Computed values

Ta<sub>3</sub>PdSi<sub>3</sub> (#12); GGA-PBEsol; formation energy from the elements: -0.52 eV/atom